Crystal  Space group  System  Theory  Remark  Hole mass (harmonic mean over directions) [m_e]
ScGaBr6  Fm-3m  on the lattice of YGaBr6  PBEsol  doubtful: the gap is so narrow that the bands may be inverted  1.113